compound	space group	functional	volume [Å³/atom]
cubic BiHgBaK	F-43m, no. 216	r²SCAN+rVV10	36.1